Simulation summary

formula; symmetry; case; method; remark; substitution energy [eV]
AgInTe2; Pna21, no. 33; lead on the indium site, site fraction 1/8; DFT-LDA; doubtful: it includes the strain energy of another functional's geometry; 1.0